Computed values

Q: What does LAK ΔSCF on r2SCAN geometries give for a Ga atom (with a share of the trapped electrons; neighbours O at 1.86, 1.91 and 1.95 Å; nearest metal Ga at 2.54 Å; 1.65 Å from the defect) at an O vacancy holding one H (charge -1; as H on metal; the missing O was bonded to 1 In and 2 Ga; nearest metals Ga at 1.7 Å, Ga at 1.8 Å, In at 2.4 Å, Zn at 2.8 Å and Zn at 3.2 Å) in am-InGaZnO₄ (remark: not checked against measurements; a learned potential made the glass; metals trap two of the electrons, and in HSE06 such forms are almost never as stable as charge +1; without the cell's charged background, about 0.2 eV higher per unit of positive charge)?
A: The Ga 2p core-level binding energy shift relative to the Ga average in the defect-free film is -0.72 eV.

Task: estimate the r2SCAN ΔSCF result for a Ga atom (neighbours O at 1.81, 1.85 and 1.85 Å; H at 1.62 Å; nearest metal Ga at 3.09 Å; 1.62 Å from the defect) at an O vacancy holding two H (charge 0; as two H on metals; the missing O was bonded to 3 Ga; nearest metals Ga at 1.8 Å, Ga at 2.1 Å, Ga at 2.2 Å, Ga at 3.1 Å and Zn at 3.4 Å) in gallium zinc oxide (amorphous, 5 Ga per 1 Zn) (remark: not checked against measurements; a learned potential made the glass).
Answer: Ga 2p core-level binding energy shift relative to the Ga average in the defect-free film -0.24 eV

Q: What does r2SCAN ΔSCF give for a Ga atom (neighbours O at 1.82, 1.82, 1.85 and 1.87 Å; nearest metal Ga at 3.15 Å) in a-In–Ga–Zn–O with cation ratio In:Ga:Zn = 3:2:1 (defect-free, melt-quenched sample 6) (remark: not checked against measurements; a learned potential made the glass)?
A: The Ga 2p core-level binding energy shift relative to the Ga average in the defect-free film is -0.22 eV.

Task: estimate the r2SCAN ΔSCF result for a Ga atom (with a share of the trapped electrons; neighbours O at 1.87, 1.92 and 1.92 Å; nearest metal In at 2.72 Å; 1.68 Å from the defect) at an O vacancy (charge 0; the missing O was bonded to 2 In and 1 Ga; nearest metals Ga at 1.7 Å, In at 1.9 Å, In at 2.4 Å, In at 3.0 Å and Ga at 3.1 Å) in indium gallium oxide (amorphous, 2 In per 1 Ga) (remark: not checked against measurements; a learned potential made the glass).
Answer: Ga 2p core-level binding energy shift relative to the Ga average in the defect-free film -0.42 eV

Task: estimate the r2SCAN ΔSCF result for a Ga atom (with a share of the trapped electrons; neighbours O at 1.86, 1.90 and 1.96 Å; nearest metal Ga at 2.62 Å; 1.41 Å from the defect) at an O vacancy (charge 0; the missing O was bonded to 1 In and 2 Ga; nearest metals Ga at 1.3 Å, Ga at 1.4 Å, In at 2.6 Å, Ga at 3.3 Å and In at 3.7 Å) in amorphous In-Ga oxide (In:Ga = 1:5) (remark: not checked against measurements; a learned potential made the glass).
Answer: Ga 2p core-level binding energy shift relative to the Ga average in the defect-free film -0.61 eV

Task: estimate the LAK ΔSCF on r2SCAN geometries result for a Ga atom (neighbours O at 1.84, 1.85 and 1.91 Å; H at 1.57 Å; nearest metal Zn at 2.96 Å; 1.57 Å from the defect) at interstitial H (charge -1; as H on metal; nearest metals Ga at 1.6 Å, Ga at 2.7 Å, Zn at 2.8 Å, Zn at 3.0 Å and Ga at 3.0 Å) in gallium zinc oxide (amorphous, 2 Ga per 1 Zn) (remark: not checked against measurements; a learned potential made the glass; usually not the lowest form at this charge; includes a lasting rearrangement of the glass; without the cell's charged background, about 0.2 eV higher per unit of positive charge).
Answer: Ga 2p core-level binding energy shift relative to the Ga average in the defect-free film -0.42 eV

Q: What does r2SCAN ΔSCF give for a substitutional Nb impurity at the Ga site (NbGa) in zinc-blende GaP (space group F4̄3m) (charge +2, atom: Ga with 4 P at 2.35 to 2.43 Å, 3.9 Å from the defect) (remark: such values missed their lab check, which had only other elements; one k-point can split like atoms by about 0.3 eV)?
A: The change in gallium 2p binding energy from its perfect-crystal value is 0.61 eV, the initial-state term of ΔEB(Ga 2p) (defective minus perfect crystal) is 0.65 eV and the final-state relaxation contribution to the Ga 2p BE shift from the perfect-lattice value is -0.04 eV.

Task: estimate the r2SCAN ΔSCF result for a metal with a share of the trapped electrons at interstitial H (charge -1; with two electrons trapped on metals) in a-In–Ga–Zn–O with cation ratio In:Ga:Zn = 1:2:1 (remark: not checked against measurements; a learned potential made the glass; without the cell's charged background, about 0.2 eV higher per unit of positive charge; some sites may ionize in a larger cell; most sites include a lasting rearrangement of the glass; most sites are probably less stable than at charge +1).
Answer: Ga 2p BE shift vs. the defect-free film's Ga mean (average of 17 Ga sites) -0.46 eV, lowest Ga 2p binding energy shift among 17 Ga sites with respect to the Ga average in the defect-free film -1.13 eV, highest gallium 2p binding-energy shift among the 17 sites occupied by gallium, with that element's mean in the defect-free film taken as zero 0.04 eV, In 3d BE shift vs. the defect-free film's In mean (average of 27 In sites) -0.40 eV, lowest In 3d binding energy shift among 27 In sites with respect to the In average in the defect-free film -0.90 eV and highest indium 3d binding-energy shift among the 27 sites occupied by indium, with that element's mean in the defect-free film taken as zero 0.35 eV

Task: estimate the LAK ΔSCF on r2SCAN geometries result for a Ga atom (neighbours O at 1.83, 1.84 and 1.85 Å; H at 1.63 Å; nearest metal Ga at 3.07 Å; 1.63 Å from the defect) at an O vacancy holding one H (charge +1; as H on metal; the missing O was bonded to 1 In, 1 Ga and 2 Zn; nearest metals Ga at 1.8 Å, Zn at 2.2 Å, In at 2.5 Å, Zn at 2.9 Å and Ga at 3.2 Å) in a-In–Ga–Zn–O with cation ratio In:Ga:Zn = 1:1:2 (remark: not checked against measurements; a learned potential made the glass; without the cell's charged background, about 0.2 eV higher per unit of positive charge).
Answer: Ga 2p core-level binding energy shift relative to the Ga average in the defect-free film 0.20 eV

Task: estimate the r2SCAN ΔSCF result for a Ga atom (neighbours O at 1.86, 1.88 and 1.94 Å; H at 1.54 Å; nearest metal Ga at 3.12 Å; 1.54 Å from the defect) at interstitial H (charge -1; as H on metal; nearest metals Ga at 1.5 Å, Ga at 2.5 Å, Ga at 3.0 Å, Ga at 3.1 Å and Ga at 3.3 Å) in indium gallium oxide (amorphous, 1 In per 2 Ga) (remark: not checked against measurements; a learned potential made the glass; usually not the lowest form at this charge; without the cell's charged background, about 0.2 eV higher per unit of positive charge).
Answer: Ga 2p core-level binding energy shift relative to the Ga average in the defect-free film -0.33 eV

Q: What does LAK ΔSCF on r2SCAN geometries give for a Ga atom (neighbours O at 1.80, 1.84, 1.84 and 1.89 Å; nearest metal Zn at 2.99 Å) in amorphous In-Ga-Zn oxide (In:Ga:Zn = 2:1:2) (defect-free, quenched sample 6) (remark: not checked against measurements; a learned potential made the glass)?
A: The Ga 2p core-level binding energy shift relative to the Ga average in the defect-free film is 0.02 eV.

Q: What does HSE06 ΔSCF on r2SCAN geometries give for a Ga atom (with a share of the trapped electrons; neighbours O at 1.86, 1.90 and 1.95 Å; nearest metal Zn at 2.40 Å; 4.0 Å from the defect) at interstitial H (charge -1; as a hydroxyl; nearest metals Zn at 2.4 Å, Ga at 2.4 Å, Zn at 2.4 Å, Zn at 2.6 Å and Ga at 3.2 Å) in gallium zinc oxide (amorphous, 1 Ga per 1 Zn) (remark: not checked against measurements; a learned potential made the glass; metals trap two of the electrons; includes a lasting rearrangement of the glass; without the cell's charged background, about 0.2 eV higher per unit of positive charge)?
A: The Ga 2p core-level binding energy shift relative to the Ga average in the defect-free film is -0.72 eV.